Calculations on the reaction Ni(acac)2(g) + SiH3CH3(g) → NiSi(s) + 1/2 CH2CCHCCH(g) + 3/2 CH3CCH(g) + 4 CO(g) + 6 H2(g) (acac: acetylacetonate) with ωB97M-V with measured sublimation enthalpies and rev-vdW-DF2's formation energy of the solid (remark: this method missed its lab check) yield a reaction enthalpy at 298 K of 7.84 eV.
With ωB97M(2) with measured sublimation enthalpies, we obtain for the reaction RuCl4(g) + Si2H6(g) → Ru(s) + 2 SiCl2(g) + 3 H2(g) (remark: the same calculation in ωB97M-V missed its lab check) a reaction enthalpy at 298 K of -2.89 eV.